Simulation summary

At the transition-state theory on rev-vdW-DF2//r2SCAN+rVV10 level, the reaction C2H3O2* + H2O → AcOH + OH* at a full inhibitor layer of acetic acid (bound by AcOH + OH* → C2H3O2* + H2O; 3.4 per nm²) on amorphous SiO2 with 4.1 OH per nm² (1.45 nm² cell, gas at 10 Pa) (remark: r2SCAN+rVV10 missed its lab check on layers' densities and losses; one patch of a glass that a learned potential made; the saddle covers only part of the step; the slab has a lower form) shows an Arrhenius Ea of the reaction from the adsorbed state at 250 °C of 0.44 eV, a base-10 logarithm of the unimolecular rate constant from the adsorbed state in s⁻¹ at 250 °C of 7.4, a log10 kr (reverse reaction, kr in s⁻¹) at 250 °C of 7.4 and a log10 of the reaction probability at 250 °C of -4.4.